DFT results

Formula  Space group  System  Theory  Remark  Result
CuCrO2  C2/m  +1% biaxial strain in the (001) plane  CHGNet 0.3.0 (machine-learned potential)  doubtful  energy relative to the unstrained cell 0.962 meV/atom; mean in-plane stress, positive in tension 1.305 GPa
NbP  I41md  -1% uniaxial strain along [001]  DFT (PBEsol)  -  energy relative to the unstrained cell 1.230 meV/atom; uniaxial stress, positive in tension -2.436 GPa
GaAlPAs  R3m  -1% biaxial strain in the (11-20) plane  PET-OMAD-S (machine-learned potential)  -  energy relative to the unstrained cell 1.935 meV/atom; mean in-plane stress, positive in tension -1.474 GPa
MgInAlO4  R3m  -1% uniaxial strain along [1-100]  DFT (PBEsol)  -  energy relative to the unstrained cell 0.593 meV/atom; uniaxial stress, positive in tension -1.681 GPa
AgCuAl2  P-6m2  -0.5% biaxial strain in the (0001) plane  PET-MAD-S 1.6 (machine-learned potential)  -  energy relative to the unstrained cell 0.402 meV/atom; mean in-plane stress, positive in tension -0.878 GPa
TiIrO4  Pmmm  +2% uniaxial strain along [010], other dimensions held  MACE-MPA-0 (machine-learned potential)  -  energy relative to the unstrained cell 5.079 meV/atom; uniaxial stress, positive in tension 7.230 GPa
ordered Si0.375Ge0.625  Pmm2  +1.5% biaxial strain in the (100) plane, other dimensions held  GFN1-xTB (tight binding)  -  energy relative to the unstrained cell 5.496 meV/atom; mean in-plane stress, positive in tension 2.403 GPa
KNbO3  Amm2  -1% biaxial strain in the (100) plane  PET-OMat-S (machine-learned potential)  -  energy relative to the unstrained cell 1.163 meV/atom; mean in-plane stress, positive in tension -1.455 GPa
MnCoPtPd  Pmm2  -1% uniaxial strain along [100]  PET-OMat-S (machine-learned potential)  -  energy relative to the unstrained cell 0.881 meV/atom; uniaxial stress, positive in tension -2.017 GPa
ordered Sn0.375Si0.625  R3m  +2% biaxial strain in the (0001) plane  PET-OMat-S (machine-learned potential)  -  energy relative to the unstrained cell 8.330 meV/atom; mean in-plane stress, positive in tension 2.499 GPa
ordered Si0.5Ge0.5  Cm  -1.6% biaxial strain in the (010) plane  GFN1-xTB (tight binding)  -  energy relative to the unstrained cell 5.676 meV/atom; mean in-plane stress, positive in tension -2.484 GPa
NiPtAg6Cu8  Pm  -2.4% biaxial strain in the (010) plane  DFT (PBEsol)  doubtful  energy relative to the unstrained cell 10.24 meV/atom
PtNiGeSi  Pm  +3% biaxial strain in the (001) plane, other dimensions held  PET-OMat-S (machine-learned potential)  -  energy relative to the unstrained cell 25.55 meV/atom; mean in-plane stress, positive in tension 8.608 GPa
In2VPO8  Amm2  +3.6% biaxial strain in the (001) plane  DFT (PBEsol)  -  energy relative to the unstrained cell 18.72 meV/atom; mean in-plane stress, positive in tension 6.419 GPa
InGaAlN3  P3m1  +2.4% uniaxial strain along [0001]  MACE-MPA-0 (machine-learned potential)  -  energy relative to the unstrained cell 6.983 meV/atom; uniaxial stress, positive in tension 7.166 GPa
CuPt-ordered InP0.5As0.5  -  +1% uniaxial strain along [0001]  DFT (r2SCAN)  -  energy relative to the unstrained cell 0.864 meV/atom; uniaxial stress, positive in tension 1.032 GPa
Na9Ga4  Cmcm  +3% biaxial strain in the (001) plane  DFT (PBEsol)  -  energy relative to the unstrained cell 6.201 meV/atom; mean in-plane stress, positive in tension 1.191 GPa
Ge5Si  Imm2  -3% uniaxial strain along [100]  PET-MAD-S 1.6 (machine-learned potential)  -  energy relative to the unstrained cell 7.247 meV/atom; uniaxial stress, positive in tension -3.549 GPa
ordered MoS1.5Se0.5  P3m1  +1.5% uniaxial strain along [1-100]  DFT (PBE)  doubtful: it includes the strain energy of another functional's geometry  energy relative to the unstrained cell -1.875 meV/atom
cubic perovskite SrTiO3  -  +1.5% uniaxial strain along [001], other dimensions held  PET-OMat-S (machine-learned potential)  -  energy relative to the unstrained cell 2.524 meV/atom; uniaxial stress, positive in tension 4.286 GPa
BaSrTi2O6  Fm-3m  +1% biaxial strain in the (001) plane  rigid-ion Morse (force field)  -  energy relative to the unstrained cell 1.731 meV/atom; mean in-plane stress, positive in tension 2.193 GPa
fluorite-type CoSi2  Fm-3m  -1% biaxial strain in the (001) plane  GFN1-xTB (tight binding)  -  energy relative to the unstrained cell 1.055 meV/atom; mean in-plane stress, positive in tension -1.364 GPa
pyrochlore Bi2Ru2O7  -  -0.5% biaxial strain in the (110) plane  DFT (LDA)  -  energy relative to the unstrained cell 0.794 meV/atom; mean in-plane stress, positive in tension -1.937 GPa
ordered In0.75Ga0.25P  P-4m2  +0.8% biaxial strain in the (001) plane  GFN1-xTB (tight binding)  -  energy relative to the unstrained cell 0.825 meV/atom; mean in-plane stress, positive in tension 0.650 GPa
NbSe2  -  free-standing 2D crystal, +1.2% uniaxial strain in its plane, at right angles to a shortest lattice vector  PET-MAD-S 1.6 (machine-learned potential)  -  energy relative to the unstrained cell 0.885 meV/atom; uniaxial stress, positive in tension 0.644 N/m
Ga2Al2PAs3  Cm  -2% uniaxial strain along [100]  GFN1-xTB (tight binding)  -  energy relative to the unstrained cell 2.799 meV/atom; uniaxial stress, positive in tension -2.006 GPa
coloradoite (HgTe)  -  +0.8% uniaxial strain along [001]  MACE-MPA-0+D3(BJ) (machine-learned potential)  -  energy relative to the unstrained cell 0.137 meV/atom; uniaxial stress, positive in tension 0.157 GPa
PtNi3GeSi3  Pm  -3% uniaxial strain along [001]  SevenNet-l3i5 (machine-learned potential)  -  energy relative to the unstrained cell 3.278 meV/atom; uniaxial stress, positive in tension -2.606 GPa
LaScNb2O8  I-4  +3% uniaxial strain along [001]  DFT (PBEsol)  -  energy relative to the unstrained cell 4.466 meV/atom; uniaxial stress, positive in tension 4.082 GPa
SiC2  P-3m1  +1% biaxial strain in the (0001) plane, other dimensions held  DFT (PBEsol)  -  energy relative to the unstrained cell 2.493 meV/atom; mean in-plane stress, positive in tension 5.585 GPa
LiC  Immm  -1% biaxial strain in the (001) plane  DFT (PBE)  -  energy relative to the unstrained cell 0.922 meV/atom; mean in-plane stress, positive in tension -1.271 GPa
Mo  -  +0.8% biaxial strain in the (001) plane  PET-OMAD-S (machine-learned potential)  -  energy relative to the unstrained cell 2.774 meV/atom; mean in-plane stress, positive in tension 3.577 GPa